DFT results

Compound  Space group  System  Theory  Lowest of the three local vibrational mode energies of B (host atoms fixed) [meV]  B vibrational energy ħω (middle of three modes, frozen host lattice) [meV]  Highest B vibrational frequency ħω in the rigid-lattice approximation [meV]
Mo3Al  Pm-3n  B trapped at a vacancy of Mo, B next to 11 Mo and 1 Al, one Al atom moved from its own site to a site of Mo  r2SCAN meta-GGA  25  29  29
vanadium disilicide  P6₂22, #180  boron in an interstitial position, most stable position, B coordination: 4 Si + 4 V  r2SCAN meta-GGA  68  90  94
dipalladium silicide  P6̄2m, #189  V_Si–B complex, energetically preferred Si site, 9 Pd in the coordination shell of B  r2SCAN meta-GGA  31  31  50